crystal & functional & remark & 0 K thermochemical threshold energy [eV] \\
\hline
gas-phase ion-pair formation e⁻ + SnMeBr2 → SnMeBr⁺ + Br⁻ + e⁻ & CCSD(T)//ωB97X-D3(BJ) & not checked against measurements & 7.16 \\